Computed values

r2SCAN with spin-orbit coupling run on Zn2SiTe4 [I-42m] finished: Rashba character of the spin texture around the conduction band minimum in r²SCAN = 0.00 %, fraction of the CBM spin texture along a single axis (r2SCAN) = 50 %, overall single-axis fraction of the CBM spin texture (r2SCAN) = 50 %, valley splitting at the valence band maximum (r2SCAN) = 0.000 meV